Within DFT (r2SCAN), tetragonal PtHg$_3$Se$_3$Te [P4/mmm] (remark: doubtful) is found to have a density of states within about 0.2 eV of the Fermi level of 0.495 states/eV per atom.

orthorhombic ordered Zr$_{0.5}$Ti$_{0.5}$MoSi$_2$ [Pmm2] was studied in LDA (VWN), where its density of states within about 0.2 eV of the Fermi level equals 0.618 states/eV per atom.

monoclinic Co$_2$AgPd [P2/m] (uniaxial [001] strain of +1%, laterally clamped) was studied in DFT-PBEsol, where its density of states within about 0.2 eV of the Fermi level equals 1.213 states/eV per atom, its mean Fermi velocity equals 2.731 10⁵ m/s, its spin polarisation near the Fermi level equals -74.85 %, its largest spin moment on one atom equals 1.818 μB, its energy relative to the unstrained cell equals 1.182 meV/atom and its uniaxial stress, positive in tension equals 2.961 GPa.

Within DFT-PBE, cubic LaO [Fm-3m] is found to have a density of states within about 0.2 eV of the Fermi level of 0.503 states/eV per atom and a mean Fermi velocity of 6.954 10⁵ m/s.